α-cristobalite SiO2(101) with 4.9 single silanols per nm², band of the antisymmetric Si-O stretch of O bonded to two Si (one mode per cell) at the reacting site before the step O-SiMe3* + ZrCp(NMe2)3 → O-Zr(C5H5)(NMe2)2* + SiMe3(NMe2) (earlier: SiMe3(NMe2) binds at O-H and loses NMe2 as HNMe2), 1.6 nm² cell / rev-vdW-DF2 / average length of the stretching bonds: 1.640 angstrom